Simulation summary

HSE06 on r2SCAN geometries predicts that a Zn atom (bonded to 4 O; 3.39 Å from the defect) at interstitial H (charge -1; as H on metal; nearest metals Ga at 1.5 Å, Ga at 2.5 Å, Ga at 2.6 Å, Zn at 3.2 Å and Ga at 3.4 Å) in amorphous InGaZnO4 of low density (5.53 g/cm³) (remark: such values missed their lab check; a learned potential made the glass; usually not the lowest form at this charge; includes a lasting rearrangement of the glass; the sign means little, as η is near 1) has a quadrupole coupling C_Q of ⁶⁷Zn of 19.7 MHz.